At the r2SCAN+rVV10 level, a free-standing (110) film of 4 cation layers cut from non-polar orthorhombic (Pbcn) HfO2 (indexed on a 4.9 × 5.7 × 5.2 Å cell, with 3 H2O taken up on each face per 39 Å² cell) (remark: not checked against measurements) shows an energy relative to the bulk monoclinic (P21/c) phase and free H2O at 0 K of 42.4 meV per cation and an energy of the crystal that it was cut from relative to the bulk monoclinic (P21/c) phase of 120.4 meV per cation.